Computed values

crystal & space group & theory & dω_max/dP [cm-1/GPa] & γi of the highest-frequency mode & minimum mode Grüneisen parameter γ_min (ω ≥ 50 cm-1) & volumetric elastic modulus [GPa] & measured \\
\hline
Ti2GaN & P63/mmc & r2SCAN meta-GGA & 4.4 & 1.27 & 1.1 & 172 & bulk modulus 189 GPa (hexagonal, fit to compression data up to about 50 GPa) \\